Within r2SCAN, the (100) surface of CdSe in Pmmn (4.3 Å film) is found to have an E_surf of 0.28 J m-2. The (010) surface of CaAuIn2 in Cmcm (10.8 Å film) was studied in HSE06 (remark: doubtful: it includes the strain energy of another functional's geometry), where its E_surf equals 0.68 J m-2. Within PBEsol, the (100) surface of Ca6ZnGa in I4/mmm (7.8 Å film) is found to have an E_surf of 0.62 J m-2. The (101) surface of Ti3Sb in I4/mcm (9.3 Å film) was studied in HSE06 (remark: doubtful: it includes the strain energy of another functional's geometry), where its E_surf equals 1.57 J m-2. the (010) Fe2CuS3 surface in #62 (4.8 Å thick film) was studied in r2SCAN, where its E_surf equals 0.78 J m-2. Within HSE03, the (100) BiInAg surface in #71 (6.2 Å thick film) (remark: doubtful: it includes the strain energy of another functional's geometry) is found to have an E_surf of 0.51 J m-2. The (010) surface of Be2ZnSe3 in Cc (11.3 Å film) was studied in HSE06, where its E_surf equals 0.44 J m-2. Within PET-OMat-S (machine-learned potential), the (010) HgTi2Br4 surface in #12 (5.2 Å thick film) is found to have an E_surf of 0.15 J m-2. Within LDA, the (001) In2Ag8Mg surface in #12 (12.6 Å thick film) (remark: doubtful: it includes the strain energy of another functional's geometry) is found to have an E_surf of 1.28 J m-2. Within TM, the (0001) AlCo2Fe2 surface in #166 (12.3 Å thick film) (remark: doubtful: it includes the strain energy of another functional's geometry) is found to have an E_surf of 3.14 J m-2. Within HSE06, the (110) ZnPd2Sc3 surface in #123 (4.7 Å thick film) (remark: doubtful: it includes the strain energy of another functional's geometry) is found to have an E_surf of 1.30 J m-2. the (010) GaAu5Sc6 surface in #65 (7.1 Å thick film) was studied in optB88-vdW (remark: doubtful: it includes the strain energy of another functional's geometry), where its E_surf equals 1.42 J m-2.